DFT results

r2SCAN+D3(BJ) run on CaAu2GeS2Se2 (C2), +1.2% biaxial strain in the (100) plane finished: mean electron effective mass = 0.32 m_e
GFN1-xTB (tight binding) run on ordered W0.5Mo0.5S0.25Se1.75 (#156), (0001)-plane biaxial strain: +1% (remark: doubtful: it relaxed to a cell whose proportions differ from the given one's by over 8%) finished: mean electron effective mass = 0.93 m_e
rev-vdW-DF2 run on C4Cl3CoO4Ge (#146), at 1 GPa finished: mean electron effective mass = 2.05 m_e
r2SCAN run on Pb4GeS2Se3 (#166) (remark: doubtful) finished: mean electron effective mass = 0.15 m_e
EV93 run on YGaH4F2 (I4/mmm) (remark: doubtful) finished: mean electron effective mass = 0.99 m_e
GLLB-SC run on KTlI2 (R-3m), at 4 GPa finished: mean electron effective mass = 0.41 m_e
r2SCAN+rVV10 run on BaCaMnO4 (#107), +1% strain applied along the [001] axis (remark: doubtful) finished: mean electron effective mass = 0.41 m_e
PBEsol run on Ca3YNP2 (Immm), +1.5% uniaxial strain along [001] finished: mean electron effective mass = 0.24 m_e
PBEsol run on FrKMnF5 (Pmmm), +5.4% shear strain between [001] and [100] (remark: doubtful) finished: mean electron effective mass = 8.61 m_e
rev-vdW-DF2 run on cinnabar-type HgSe (P3221), +3.6% shear strain between [11-20] and [1-100] finished: mean electron effective mass = 1.23 m_e; vs experiment: unstrained HgSe (zinc blende, F-43m): electron mass = 0.03 m_e
rVV10 run on C7H9NO2S (#1) (remark: doubtful: the cell isn't fully relaxed) finished: mean electron effective mass = 1.87 m_e
MVS run on C14H16N2S6 (#2), at 4 GPa finished: mean electron effective mass = 1.34 m_e
r2SCAN+D3(BJ) run on SnPt2S3Se3 (#156) finished: mean electron effective mass = 0.50 m_e
LDA run on Cu3Al2GaSe6 (#5) finished: mean electron effective mass = 0.15 m_e
r2SCAN+rVV10 run on C20H8Br2Mn2O8S2 (#2) (remark: doubtful) finished: mean electron effective mass = 3.62 m_e
LDA run on GaAl3BN5 (#160) finished: mean electron effective mass = 0.40 m_e